Q: What does HSE06 ΔSCF give for a Si atom (bonded to 3 O at 1.62 to 1.64 Å and 1 Si at 2.48 Å; 1.2 Å from the defect's centre; 2.9 Å into the amorphous SiO2 from the interface) at an O vacancy (charge 0; 3.9 Å into the amorphous SiO2 from the interface) in a stack of SiO2 film on the Si(001) substrate (remark: atoms' shifts narrowly missed their lab check; one small model of the interface; the frozen core made Si's shifts 12% too large in test molecules; includes this model's interface dipole)?
A: The Si 2p BE shift (zero at the mean line inside defect-free Si) is 3.34 eV.

Task: estimate the PBEsol ΔSCF on HSE06 geometries result for a Si atom (bonded to 1 F at 1.60 Å and 3 C at 1.87 to 1.89 Å; bonded to the added F; 0.7 Å into the 4H-SiC from the interface at the Si face (0001) of 4H-SiC) at a Si dangling bond (backed by three C) with added F (charge 0; 0.1 Å into the amorphous SiO2 from the interface at the Si face (0001) of 4H-SiC) in a stack of SiO2 on the polar planes of SiC (4H polytype, model 3) (remark: atoms' shifts narrowly missed their lab check; one small model of the interface; the frozen core made Si's shifts 12% too large in test molecules).
Answer: ΔBE(Si 2p) vs. the interior average of defect-free 4H-SiC 0.73 eV, initial-state Si 2p CLS vs. the mean line of the defect-free 4H-SiC interior 0.35 eV and core-hole relaxation contribution to the Si 2p chemical shift vs. the defect-free 4H-SiC interior average 0.38 eV

Q: What does PBEsol ΔSCF on r2SCAN geometries give for a pair made of silicon-site phosphorus and a carbon antisite on the silicon site in 4H-carborundum (4H polytype, charge +1, on the Si site with 4 C at 1.88 to 1.89 Å, atom: Si with 4 C at 1.88 to 1.95 Å, 3.1 Å from the defect) (remark: such values missed their lab check; the frozen core may make Si's shifts 10 to 20% too large)?
A: The silicon 2p core-electron binding energy minus its value at the same site in the defect-free lattice is 0.51 eV and the Si 2p BE shift referenced to the mean over Si sites in the pristine host is 0.49 eV.

Task: estimate the PBEsol ΔSCF on HSE06 geometries result for a Si atom (bonded to 1 O at 1.64 Å and 3 Si at 2.33 to 2.44 Å; 0.6 Å into the Si from the Si/SiO2 interface at the channel's lower face) in a stack of HfO2/SiO2 on Si(001) (remark: atoms' shifts narrowly missed their lab check; one small model of the interface; the frozen core made Si's shifts 12% too large in test molecules).
Answer: Si 2p chemical shift from the average binding energy in the bulk-like region of the elemental Si 0.88 eV, initial-state contribution to the Si 2p core-level shift relative to the mean line inside the Si 0.54 eV and total minus initial-state Si 2p core-level shift (both relative to the mean line inside the Si) 0.34 eV

Q: What does HSE06 ΔSCF on r2SCAN geometries give for Si on Hf's site next to interstitial O in HfZrO4 (Pc) (polar orthorhombic phase, Hf and Zr in alternate (001) planes, charge -2, on the O site with 2 Hf at 2.04 to 2.13 Å and 1 Zr at 2.17 Å and the O site with 2 Zr at 2.03 to 2.16 Å and 1 Hf at 2.13 Å, atom: Si with 4 O at 1.66 to 1.70 Å, part of the defect) (remark: such values missed their lab check; the frozen core may make Si's shifts 10 to 20% too large)?
A: The Si 2p core-level binding energy shift relative to substitutional Si on the Hf site in charge state 0 is -0.64 eV.

Q: What does HSE06 ΔSCF on r2SCAN geometries give for a pair made of carbon at an interstitial site and an arsenic substitutional in diamond cubic elemental silicon (Fd-3m) (charge +1, atom: Si with 1 C at 1.78 Å, 2 Si at 2.32 to 2.45 Å and 1 As at 2.40 Å, 1.8 Å from the defect) (remark: such values missed their lab check; one k-point can split like atoms by about 0.3 eV; the frozen core may make Si's shifts 10 to 20% too large)?
A: The Si 2p core-level binding energy shift from the defect-free crystal is 0.92 eV.

Q: What does r2SCAN ΔSCF on HSE06 geometries give for a Si atom (bonded to 3 Si at 2.35 to 2.51 Å; 1.9 Å from the defect's centre; 5.8 Å into the Si from the interface) at a Si vacancy (charge 0; 5.1 Å into the Si from the interface) in a stack of Si4O5N2 film on the Si(001) substrate (remark: atoms' shifts narrowly missed their lab check; one small model of the interface; the frozen core made Si's shifts 12% too large in test molecules)?
A: The Si 2p BE shift (zero at the mean line inside defect-free Si) is 0.16 eV.